DFT results

* dimerized Si(100) slab (2×1 reconstruction, one terminal H per dimer atom), band of the C-C stretch of CH3 bonded to C (mixed with the symmetric N-C stretch of CH2 bonded to C and N; the 2nd highest in wavenumber of 3 such; one mode per cell) at the reacting site after the step Si-H* + Hf(NEt2)4 → Si-Hf(NEt2)3* + HNEt2, cell area 1.2 nm²: GGA-PBEsol (remark: the product may have lower forms) harmonic vibrational wavenumber ν̃ 998 1/cm